Compound & Case & Functional & Remark & Result \\
\hline
H_i in a-Sn-Zn-O (Sn:Zn = 1:1) & 155-atom sample no. 1 & DD-PBE0 & a learned potential made the glass; not checked against measurements & +1/-1 charge-state transition level measured downward from the CBM (each charge at its preferred site, non-hydride configurations excluded at -1) -0.76 eV; +1/-1 transition level depth below the conduction band edge, from the global-minimum site of each charge state -0.15 eV \\
interstitial O in amorphous In-Ga-Zn oxide (In:Ga:Zn = 1:3:6) & at a site where it rests at charge 0 as a peroxide ion, with O bonded to Zn at 1.92 Å, Zn at 1.95 Å, Zn at 2.24 Å, and O bonded to Zn at 1.98 Å, Zn at 2.10 Å & HSE06 & a learned potential made the glass; not checked against measurements, and a related check on crystals missed; the RPA puts such levels lower in energy; one site in one model; includes a lasting rearrangement of the glass & E_c − ε(0/2−) 1.44 eV \\
H interstitial in amorphous In-Ga-Sn-Zn-O with atomic ratio In:Ga:Sn:Zn = 2:1:1:2 & 145-atom sample no. 5 & HSE06 (relaxed in HSE06) & a learned potential made the glass; not checked against measurements; the RPA puts such levels lower in energy & +1/-1 charge-state transition level measured downward from the CBM (each charge at its preferred site, non-hydride configurations excluded at -1) -1.08 eV; +1/-1 transition level depth below the conduction band edge, from the global-minimum site of each charge state -0.53 eV \\
substitutional nitrogen impurity (N_O) in amorphous In-Ga-Zn-O of composition In:Ga:Zn = 4:1:1 & at an O site originally bonded to In at 2.04 Å, In at 2.09 Å, In at 2.12 Å & r2SCAN & a learned potential made the glass; not checked against measurements, and a related check on crystals missed; the RPA puts such levels lower in energy; one site in one model & E_c − ε(+/−) 0.04 eV \\
interstitial O in amorphous InGaZnO4 (cooled at 270 K/ps) & at a site where it rests at charge 0 as a peroxide ion, with O bonded to Ga at 1.84 Å, Zn at 2.01 Å, and O bonded to In at 2.13 Å & HISS & a learned potential made the glass; not checked against measurements, and a related check on crystals missed; a single hole may be bound too weakly; one site in one model; a lower form of another sort isn't counted & E_c − ε(−/2−) 1.94 eV; ε(−/2−) − E_v 1.25 eV \\
interstitial hydrogen in amorphous indium aluminum zinc oxide (In:Al:Zn = 3:1:2) & 154-atom sample no. 4 & HISS & a learned potential made the glass; not checked against measurements & +1/-1 charge-state transition level measured downward from the CBM (each charge at its preferred site, non-hydride configurations excluded at -1) -0.68 eV; +1/-1 transition level depth below the conduction band edge, from the global-minimum site of each charge state -0.21 eV \\
V_O in amorphous In-Ga-Sn-O (In:Ga:Sn = 4:1:1 at. ratio) & mean over sites & HISS & a learned potential made the glass; not checked against measurements; leaves out sites that trap nothing, so probably too deep for the whole film; some of its traps are shallow in r2SCAN, and may ionise in a larger cell & E_c − ε(2+/0) -0.25 eV; position of the +2/0 charge-state transition below the conduction band bottom, once each charge state has taken any downhill hop -0.49 eV; E_C − ε(+2/0), both charge states at one site 0.02 eV \\
interstitial H in amorphous In2O3 (in cells of 150 atoms) & 150-atom sample no. 6 & HSE06 & a learned potential made the glass; not checked against measurements; the RPA puts such levels lower in energy; the trap may ionise in a larger cell & +1/-1 transition level depth below the conduction band edge, from the global-minimum site of each charge state -0.98 eV \\
O_i in a-Ga-Zn-O (Ga:Zn = 1:1) & at a site where it rests at charge 0 as a peroxide ion, with O bonded to Ga at 1.93 Å, Zn at 2.02 Å, and O bonded to Zn at 1.96 Å, Zn at 1.96 Å & DD-PBE0 & a learned potential made the glass; not checked against measurements, and a related check on crystals missed; one site in one model; may include the glass's own relaxation & E_c − ε(0/2−) 1.95 eV; ε(0/2−) − E_v 2.46 eV \\
interstitial hydrogen in amorphous indium magnesium zinc oxide (In:Mg:Zn = 3:1:2) & mean over sites & r2SCAN & a learned potential made the glass; not checked against measurements; the RPA puts such levels lower in energy; some of its traps are shallow in r2SCAN, and may ionise in a larger cell & E_c − ε(+/−) -0.88 eV; position of the +1/-1 charge-state transition below the conduction band bottom, once each charge state has taken any downhill hop -0.91 eV \\
amorphous In-Zn-O (In:Zn = 1:1) containing one interstitial O2 molecule & at a site beside a void where it rests at charge 0 as a triplet O2 molecule, with O bonded to no metal, and O bonded to In at 2.41 Å, In at 2.62 Å & r2SCAN & a learned potential made the glass; not checked against measurements, and a related check on crystals missed; one site in one model & E_c − ε(0/−) 0.54 eV \\
self-trapped holes (a peroxide at charge +2) in amorphous In-Ga-Zn oxide (In:Ga:Zn = 5:1:3) & on atoms within a few Å of an O site at the top of the valence band, originally bonded to Zn at 1.89 Å, In at 2.07 Å, In at 2.24 Å, In at 2.24 Å & HSE06 & a learned potential made the glass; not checked against measurements, and a related check on crystals missed; a single hole may be bound too weakly; one site in one model & E_c − ε(2+/+) 0.82 eV; ε(2+/+) − E_v 1.10 eV \\
N on O's site in amorphous Ga-Zn oxide (Ga:Zn = 1:2) & at an O site originally bonded to Ga at 1.89 Å, Ga at 1.95 Å, Zn at 2.09 Å, Zn at 2.15 Å & HSE06 (relaxed in HSE06) & a learned potential made the glass; not checked against measurements, and a related check on crystals missed; the RPA puts such levels lower in energy; one site in one model; may include the glass's own relaxation & E_c − ε(+/−) 0.93 eV \\
O-site F in amorphous In-Ga mixed oxide ([In]:[Ga] = 1:5) & at an O site originally bonded to Ga at 1.84 Å, Ga at 1.90 Å, Ga at 1.98 Å & HSE06 (relaxed in HSE06) & a learned potential made the glass; not checked against measurements; one site in one model; one of its charges may have a lower form & E_c − ε(+/−) -0.70 eV \\
V_O in amorphous In-Ga-Zn-O (In:Ga:Zn = 3:2:1 at. ratio) & mean over 3 sites with 1 In + 2 Ga around the O site & HSE06 & a learned potential made the glass; not checked against measurements; the RPA puts such levels lower in energy; some of its traps are shallow in r2SCAN, and may ionise in a larger cell; at some sites another trap is over 1 eV lower & E_c − ε(2+/0) -0.56 eV \\
hexagonal germanium oxide & O-site F & HSE06 & the host's gap may be too narrow; this method missed its lab check & E_c − ε(+/−) 1.32 eV \\